Task: estimate the LAK on r2SCAN geometries result for an O atom (bonded to 3 Ga; 3.56 Å from the defect) at interstitial H (charge -1; as H on metal; nearest metals In at 1.9 Å, In at 2.0 Å, Ga at 3.2 Å, Ga at 3.2 Å and In at 3.5 Å) in amorphous In-Ga oxide (In:Ga = 1:2) (remark: such values missed their lab check; a learned potential made the glass; usually not the lowest form at this charge; includes a lasting rearrangement of the glass).
Answer: ¹⁷O QCC (C_Q) 4.61 MHz